{"compound": "amorphous HfO2 with 6.7 OH groups/nm²", "system": "surface Hf atom (bonded to 6 O; 1.7 Å below the adsorbate-free surface's top heavy atom; one of 3 alike) beside reacted SiH2 (turned into H3OSi (with OH from the slab, on O)), surface concentration Γ = 0.84 nm⁻²", "method": "HSE06 ΔSCF on r2SCAN+rVV10 geometries", "remark": "its lab check passed, but had no case like this; one small patch, and a learned potential made the glass; other products may be lower; less sure, as electrons probably drifted into a level that the hole pulls down; less sure for a transition metal in a compound", "Hf 4f7/2 chemical shift referenced to the substrate's own Hf 4f7/2 line [eV]": -0.67}
{"compound": "α-cristobalite SiO2(101) surface with 4.9 single silanol groups per nm²", "system": "band of the antisymmetric C-H stretch of CH3 bonded to C (mixed with the C-H stretch of CH2 bonded to C and N; 13 modes per cell) at the reacting site after the step O-H* + Hf(NEt2)4 → O-Hf(NEt2)3* + HNEt2, 1.6 nm² surface cell", "method": "rev-vdW-DF2", "remark": "the product may have lower forms", "mean length of the bonds involved in the stretch [angstrom]": 1.102}
{"compound": "diamond-cubic Ge", "space_group": "Fd-3m", "system": "N on Ge's site next to N on Ge's site, at the measured lattice, charge 0, D3d symmetry, local vibrational mode: the highest of 3, shared by the defect's N and N, 2-fold degenerate", "method": "PBEsol", "remark": "the cell may be too small", "harmonic vibrational frequency (64-site supercell, single k-point) [cm-1]": 572}
{"compound": "the gas-phase reaction Hf(NEt2)(OMe)3 → Hf(OMe)3 + NEt2", "method": "a collision-limit estimate on CCSD(T)//PBE0-D3(BJ)", "remark": "not checked against measurements", "upper-limit estimate of log10(k_∞ / s⁻¹) at T = 200 °C": -21.7, "upper-limit estimate of log10(k_∞ / s⁻¹) at T = 300 °C": -14.4, "upper-limit estimate of log10(k_∞ / s⁻¹) at T = 400 °C": -9.2}